Calculated properties

GaInO4Zn in P2/m, Li–F complex (Li(Zn)–F(O)), cation-ordered structure, O site coordinated by 3 In + 1 Zn (mean distance 2.12 Å), total magnetic moment 2 μB for q = +2 and 1 μB for q = +1 by HISS (remark: from an extrapolated curve; such barriers missed their lab check, and real ones can be far lower) => classical capture barrier from the configuration-coordinate curves (electron capture at charge +2) 0.82 eV, Marcus capture barrier (electron capture at charge +2) 1.01 eV, Marcus capture barrier (hole capture at charge +1) 0.15 eV
wurtzite BeO in P63mc, Pt on Be's site by DFT (r2SCAN) (remark: the spin is unsure) => local moment on the Pt atom (charge +1, in its PAW sphere) 0.58 μB, local moment on the Pt atom (charge -1, in its PAW sphere) 0.72 μB
fluorinated monoclinic HfO2(001), with 7.6 bridging F per nm², then modified (O replaced by 2 F: 5.7 per nm²), recoil ejection of F from the surface, kick along the outward normal to the F atom, which has 3 F-Hf bonds to the surface and lies 2.37 Å below the highest atom, 1.06 nm² cell at 0 K by PBEsol on r²SCAN geometries (remark: not checked against measurements) => frozen-atom removal energy (to take neutral F far away with every atom frozen) 7.50 eV
Si2Ti in Fddd, free-standing [001] nanowire (d = 1.28 nm), bulk cell with a < b < c, repeat unit: Ti26Si52, 78 atoms, 300 K, transport direction: wire axis, site-projected in atomic spheres by DFT (r2SCAN) (remark: partly reconstructed from the ideal cut; magnetic here, unlike the bulk, perhaps spuriously; functionals differ widely on its moments) => share of the ballistic conductance (on the undercoordinated atoms) 75.0 %
amorphous In-Ga-Zn oxide (In:Ga:Zn = 1:3:6), O atom (of those within 4 Å) whose 1s level changes most at an O vacancy (charge +2) by r²SCAN with half a core hole (remark: such values missed their lab check; a learned potential made the glass; some sites aren't minima in HSE06; most sites include a lasting rearrangement of the glass) => shift of the centroid of the O K-edge absorption (relative to the same atom without the defect, mean over the 3 sites where it's bonded to 1 Ga and 2 Zn) 0.06 eV, shift of the centroid of the O K-edge absorption (relative to the same atom without the defect, mean over the 6 sites where it's bonded to 1 Ga and 3 Zn) -0.25 eV, shift of the centroid of the O K-edge absorption (relative to the same atom without the defect, mean over the 4 sites where it's bonded to 1 In, 1 Ga and 1 Zn) -0.09 eV, shift of the centroid of the O K-edge absorption (relative to the same atom without the defect, mean over the 7 sites where it's bonded to 1 In, 1 Ga and 2 Zn) -0.09 eV, shift of the centroid of the O K-edge absorption (relative to the same atom without the defect, mean over the 3 sites where it's bonded to 1 In and 3 Zn) 0.05 eV, shift of the centroid of the O K-edge absorption (relative to the same atom without the defect, mean over the 3 sites where it's bonded to 4 Zn) -0.17 eV
m-O2Zr, vacancy–Sc complex (V(O)–Sc(Zr)), charge 0, spin 1/2, on the O site with 3 Zr at a mean 2.09 Å, about C1 symmetry, nucleus: Zr with 6 O at 2.04 to 2.26 Å, with the most spin by hybrid DFT (HSE06) (remark: hardly checked against measurements for such a metal; the orbital term is left out, and may be large; the isotropic part lacks core polarization) => axial ⁹¹Zr hyperfine coupling b (A∥ = a + 2b) -14.9 MHz
In-Zn-O in the amorphous phase (In:Zn at. ratio 1:2), O atom (neighbours Zn at 1.95 Å (which has 4 O), In at 2.02 Å (5 O), In at 2.04 Å (4 O); 2.39 Å from the defect) at an O vacancy (charge +2; the missing O was bonded to 3 In and 1 Zn; nearest metals In at 2.3 Å, Zn at 2.5 Å, In at 2.7 Å, In at 3.2 Å and In at 3.3 Å) by r²SCAN with a full core hole (remark: such values missed their lab check; a learned potential made the glass) => shift of the onset of the O K-edge absorption (relative to the same atom without the defect) 0.01 eV, shift of the centroid of the O K-edge absorption (relative to the same atom without the defect) -0.12 eV
gaseous Zr(NMe2)3(OSiH3), name: tris(dimethylamido)(siloxo)zirconium by binary-encounter-Bethe (BEB) theory on G0W0 levels//ωB97X-D3(BJ) (remark: not checked against measurements) => total electron-impact ionization cross section at 10 eV 0.896 Å², total electron-impact ionization cross section at 12 eV 2.42 Å², total electron-impact ionization cross section at 15 eV 6.10 Å², total electron-impact ionization cross section at 20 eV 14.4 Å², total electron-impact ionization cross section at 30 eV 26.0 Å², total electron-impact ionization cross section at 50 eV 35.3 Å²
bare Ru(0001), O atom (bonded to C, and to Ru of the surface; one of 4 alike) of intact adsorbed dicobalt hexacarbonyl tert-butylacetylene, coverage 0.63 per nm² by r²SCAN+rVV10 (remark: partly dissociated, with a bond stretched by over 18%) => bond length O-C 1.24 Å, bond length O-Ru (to the surface) 2.15 Å, height above the adsorbate-free surface's top heavy atom 2.1 Å
(010)-oriented β-Ga2O3 with a hydroxylated surface (terminal OH: 5.8 × 10¹⁴ cm⁻², bridging OH: 5.8 × 10¹⁴ cm⁻²), surface O atom (bonded to Ga, and to W of the adsorbate; 0.3 Å below the adsorbate-free surface's top heavy atom) beside the adsorbed product of the step O-H* + WF6 → O-WF5* + HF, θ = 0.73 nm⁻² by r²SCAN+rVV10 (remark: the product may have lower forms) => bond length O-Ga 1.98 Å, bond length O-W (to the adsorbate) 1.78 Å
α-Al2O3 in R-3c, Ca on Al's site next to Ge on Al's site, charge -1, spin 1/2, about C3 symmetry, nucleus: Al with 6 O at 1.84 to 1.99 Å, 3.51 Å from the atom with the most spin, mean of 3 alike by hybrid DFT (HSE06) (remark: this charge is never the stable one; the isotropic part lacks core polarization) => principal ²⁷Al hyperfine value (smallest in size) 6.66 MHz, principal ²⁷Al hyperfine value (middle in size) 7.07 MHz, principal ²⁷Al hyperfine value (largest in size) 8.88 MHz
rhombohedral Bi2Se3 in R-3m, interstitial Pt, with the pure elements as reservoirs by r²SCAN+rVV10 with HSE06 band edges (remark: a lower state may be missing; not checked against measurements) => formation energy with Fermi level in mid gap 1.03 eV, most stable charge with Fermi level in mid gap 0.00 e
gaseous GaF3(C2H4), name: (ethylene)trifluorogallium by G0W0@ωB97X-D3(BJ)//ωB97X-D3(BJ) (remark: not checked against measurements) => binding energy of occupied level 8 (counted from the highest, with levels of like energy grouped) 17.3 eV, binding energy of occupied level 9 (counted from the highest, with levels of like energy grouped) 18.2 eV, binding energy of occupied level 10 (counted from the highest, with levels of like energy grouped) 21.5 eV, binding energy of occupied level 11 (counted from the highest, with levels of like energy grouped) 27.0 eV, binding energy of occupied level 12 (counted from the highest, with levels of like energy grouped) 27.5 eV, binding energy of occupied level 13 (counted from the highest, with levels of like energy grouped) 27.8 eV
reaction [Sn(C2O4)(H2O)2] + C2O4²⁻ ⇌ [Sn(C2O4)2]²⁻ + 2 H2O in aqueous solution, ligand, in any protonation state: oxalate by LC-ωPBE-D3(BJ)/SMD//B3LYP-D4 with no outer waters (remark: the same calculation in ωB97M-V/SMD missed its lab check; the method's mean absolute error on like measurements is 10.4 log units) => log10 of the binding constant at 25 °C 12.9
W in Pm-3n, Be migration by the vacancy mechanism, on W's site, paired with a vacancy of W by PBEsol on r²SCAN geometries (remark: the same calculation in r2SCAN missed its lab check on differences between solutes) => activation energy of diffusion with equilibrium vacancies 6.19 eV, activation energy of diffusion at a fixed vacancy concentration 2.43 eV
4H-CSi, As interstitial, polytype 4H, defect charge +5, defect conc. 1E20/cm3, excl. free-carrier scattering, directional avg. by r²SCAN + T-matrix and Boltzmann transport (remark: this method missed its lab check on dopants that give free carriers; the defect's scattering is probably a little low) => lattice thermal conductivity at 200 K 283 W/(m K), lattice thermal conductivity at 400 K 121 W/(m K), lattice thermal conductivity at 600 K 83.5 W/(m K)
a-Si3N4 carrying 4.3 F and 4.3 NH per square nanometre, C atom (bonded to 3 H and N; one of 8 alike) of intact adsorbed Hf(NMe2)4, θ = 0.86 nm⁻² by HSE06 ΔSCF on r²SCAN+rVV10 geometries (remark: its lab check passed, but had no case like this; one small patch, and a learned potential made the glass; the surface is metastable, as it has a lower form) => core-level C 1s binding energy (from the vacuum level of the adsorbate-free surface, calibrated to one measured line) 290.82 eV
amorphous multicomponent oxide with In, Ga and Zn cations in a mole ratio of 1:1:4, O atom (bonded to 1 In, 1 Ga and 1 Zn; to 1 In, 1 Ga and 2 Zn without the defect; 2.86 Å from the defect) at an O vacancy holding one H (charge +1; as H on metal; the missing O was bonded to 1 In and 2 Zn; nearest metals Zn at 1.7 Å, Zn at 1.7 Å, Zn at 2.8 Å, In at 3.0 Å and In at 3.3 Å) by DFT (r2SCAN) (remark: not checked against measurements; a learned potential made the glass; includes a lasting rearrangement of the glass; without the cell's charged background, about 0.2 eV higher per unit of positive charge; with the core hole its sign may differ) => initial-state O 1s binding-energy shift (relative to its element's mean in the defect-free film) -0.23 eV, initial-state O 1s binding-energy shift (relative to the same atom without the defect) -0.70 eV
rutile O2Ti, Fe incorporated on the Ti sublattice, total magnetic moment 4 μB for q = 0 and 5 μB for q = -1 by r²SCAN + one-dimensional multiphonon theory with HSE06 coupling (remark: the carrier changes its orbital on the way; depends on the cell's size; from an extrapolated curve; such values missed their lab check badly, and real capture can be far faster) => direct multiphonon capture cross-section at 300 K (electron capture at charge 0) 1.5e-18 cm²
amorphous In2O3, O atom (bonded to 3 In; 2.69 Å from the defect) at an O vacancy with one H 2.6 Å away (charge -1; as H on metal; the missing O was bonded to 4 In; the metals nearest to the vacant site are In at 1.8 Å, In at 2.1 Å, In at 2.3 Å, In at 3.0 Å and In at 3.9 Å) by DFT (r2SCAN) (remark: not checked against measurements; a learned potential made the glass; it may ionize in a larger cell; metals trap two of the electrons, and in HSE06 such forms are almost never as stable as charge +1; without the cell's charged background, about 0.2 eV higher per unit of positive charge; with the core hole its sign may differ) => initial-state O 1s binding-energy shift (relative to its element's mean in the defect-free film) -0.20 eV, initial-state O 1s binding-energy shift (relative to the same atom without the defect) 0.11 eV
OH/H-terminated Ge(100)-(2×1) (one of each per dimer, all OH on the same side of the dimer row), band of the rock of CH3 bonded to C (mixed with the rock of CH3 bonded to N; C-C stretch of CH3 bonded to C; the higher in wavenumber of 2 such; 4 modes per cell) at the reacting site after the step O-H* + Hf(NEtMe)4 → O-Hf(NEtMe)3* + HNEtMe, slab model with a cell area of 1.3 nm² by DFT (PBEsol) (remark: the product may have lower forms) => harmonic wavenumber (intensity-weighted mean) 1048 cm-1
orthorhombic Hf0.5Zr0.5O2 thin film between (111)-oriented TiN electrodes, with 5.6 additional oxygen atoms per square nanometer, N atom (bonded to 1 Si at 1.86 Å and 5 Ti at 2.10 to 2.45 Å; bonded to the added Si; 0.9 Å into the electrode from the electrode's outer plane that the polarization points towards) at Si on Ti's site (in the electrode's outer plane that the polarization points towards) in a stack by DFT (r2SCAN) (remark: one small model of the interface; the oxide has a head-to-head domain wall) => Bader charge of N (ground state) -2.01 e
ZrO2 + 12.5 at.% Al (cation basis), orthorhombic Pbca, antipolar, with 3.12% of O sites empty to balance the dopant charge, 0% biaxial strain relative to the polar phase's (001) plane, lowest-energy orientation for this phase, one Zr28Al4O62 SQS cell by HSE06 on r²SCAN+rVV10 geometries (remark: not checked against measurements) => energy relative to the monoclinic film 84.5 meV per formula unit
α-cristobalite SiO2(101) surface with 4.9 single silanol groups per nm², band of the bend of OH bonded to Hf (mixed with the Hf-O stretch of OH bonded to Hf; torsion of OH bonded to Si; one mode per cell) at the reacting site after the step Hf-O-H* + InMe3 → Hf-O-InMe2* + CH4 (earlier: HfCl4 binds at O-H and loses Cl as HCl, then H2O replaces the grafted group's Cl with OH, releasing HCl (three times)), slab model with a cell area of 1.6 nm² by DFT (PBEsol) (remark: not checked against measurements; noisy force constants; the product may have lower forms; rough, from few k-points) => infrared intensity (per cell, summed over both in-plane directions) 210 km/mol
Ga-Zn-O in the amorphous phase (Ga:Zn at. ratio 1:1), O atom (bonded to 2 Ga and 1 Zn; 2.82 Å from the defect) at an O vacancy holding one H (charge -1; as H on metal; the missing O was bonded to 1 Ga and 2 Zn; nearest metals Ga at 1.7 Å, Zn at 2.0 Å, Zn at 2.3 Å, Zn at 2.8 Å and Ga at 3.6 Å) by DFT (r2SCAN) (remark: not checked against measurements; a learned potential made the glass; it may ionize in a larger cell; metals trap two of the electrons; without the cell's charged background, about 0.2 eV higher per unit of positive charge; with the core hole its sign may differ) => initial-state O 1s binding-energy shift (relative to its element's mean in the defect-free film) -0.13 eV, initial-state O 1s binding-energy shift (relative to the same atom without the defect) 0.00 eV
amorphous Hf2Si2O5N2 network, reaction Si-O + NH3 → Si-NH2 + H-O of one molecule with one Si-O bond, one typical site, d(Si–O) = 1.65 Å, attacked Si bound to 2 O + 2 N, leaving O to 1 Si + 2 Hf, ∠(attacked–leaving–neighbor) = 85°, 133° by r²SCAN+rVV10 (remark: not checked against measurements; a learned potential made the glass; other bonds change too; the search is unsure in glasses with a metal; includes a lasting rearrangement of the glass) => energy of the molecule beside the bond before it reacts (relative to the free gas and the empty glass) 0.92 eV
NbP in I41md, freestanding 0.66-nm-thick (112)-oriented thin film, thickness: 6 atomic layers, termination: asymmetric (Nb on top), adsorbate: O (ordered, top side only), coverage: 3.4 atoms/nm² by RPBE on rescaled r²SCAN geometries (remark: not checked against measurements) => adsorption energy per O atom (against ½ O2, negative if bound, without zero-point energy) -3.82 eV
ZnO(10-10) (wurtzite), hydroxylated, with 3.0 terminal OH/nm², 3.0 bridging OH/nm² and 3.0 H2O/nm², N atom (in C4H12NSi; bonded to 2 C and Si) of the adsorbed product of the step O-H* + SiH2(NEt2)2 → O-SiH2(NEt2)* + HNEt2, θ = 0.75 nm⁻² by r²SCAN on r²SCAN+rVV10 geometries (remark: the product may have lower forms) => Bader charge of N (ground state) -1.57 e, Bader charge of N (with the core hole, counting its charge) -1.34 e, adsorbate's gain of Bader electrons with the core hole (which overstates the charge transfer) 0.12
reaction H2* + F* → HF* + H* on Ru/Si-terminated CsCl-type RuSi(110) precovered with 15.4 F per nm², periodic surface cell of 0.97 square nanometres by harmonic transition-state theory on rev-vdW-DF2 (remark: this method missed its lab check on clean surfaces' barriers; the surface itself rearranges; the layer rearranges into a lower form than its reference; an adsorbed state may be short-lived; the layer has a lower arrangement that the search missed; the search may have missed a lower arrangement of the layer; may include a further rebuilding of the surface; the layer is metastable) => log10 of the forward rate constant in s⁻¹ (200 °C, per site at unit coverages) 9.9, log10 of the forward rate constant in s⁻¹ (300 °C, per site at unit coverages) 10.4, log10 of the forward rate constant in s⁻¹ (400 °C, per site at unit coverages) 10.8, log10 of the backward rate constant in s⁻¹ (300 °C, per site at unit coverages) 2.7
hafnon (HfO4Si), La–Al complex (La(Hf)–Al(Si)), charge -1, spin 1/2, about C1 symmetry, nucleus: O with 1 Al at 1.75 Å and 2 Hf at 2.05 to 2.80 Å, with the most spin by hybrid DFT (HSE06) => principal ¹⁷O hyperfine value (smallest in size) 69.1 MHz, principal ¹⁷O hyperfine value (middle in size) 70.3 MHz, principal ¹⁷O hyperfine value (largest in size) -265 MHz, core-polarization part of the isotropic ¹⁷O hyperfine coupling 94.3 MHz
cubic Y2O3 in Ia-3, Zr on Y's site, on the Y site with 6 O neighbours at a mean 2.28 Å, net spin 0 μB at charge +1 and 1 μB at charge 0, in a metastable form at charge +1 by HISS (remark: such values missed their lab check) => vertical photoionization energy (electron release from charge 0) 1.92 eV
cubic O3Sc2 in Ia-3, Co incorporated on the Sc sublattice, at the 8a Wyckoff position with 6 O nearest neighbours, average distance 2.12 Å by DD-RSH-CAM (remark: this method missed its lab check on levels) => zero phonon line (electron capture at charge 0) 4.30 eV, relaxation energy (electron capture at charge 0) 1.25 eV, mean phonon energy (electron capture at charge 0) 73 meV, lower bound on the Huang Rhys factor (electron capture at charge 0) 17.1, classical barrier to nonradiative capture (electron capture at charge 0) 1.86 eV, emission peak if radiative (electron capture at charge 0) 3.05 eV